[r²SCAN+rVV10] C11H14Cl2N2Sn in P-1, #2: Vzz at the Sn nucleus = -49.4 ×10²¹ V/m², tin electric field gradient (EFG) asymmetry parameter = 0.07
[r²SCAN+rVV10] BiSb in R3m: PDOS(EF) of bismuth 6s orbitals per eV per atom of Bi = 0.004, PDOS(EF) of bismuth 6p orbitals per eV per atom of Bi = 0.009, PDOS(EF) of antimony 5s orbitals per eV per atom of Sb = 0.002, PDOS(EF) of antimony 5p orbitals per eV per atom of Sb = 0.027
[r2SCAN] Sr2Mn2CuAs2O2 in I-4m2, #119: density of states at the Fermi level = 0.14 per eV per atom
[r2SCAN] Y3Au4In2 intermetallic in Amm2, #38: n(Y 4d) per atom summed over filled states = 2.1, occupied Y 4d band centre relative to EF = -2.54 eV, n(Au 5d) per atom summed over filled states = 9.6, occupied Au 5d band centre relative to EF = -5.01 eV, n(In 5s) per atom summed over filled states = 1.2, occupied In 5s band centre relative to EF = -5.93 eV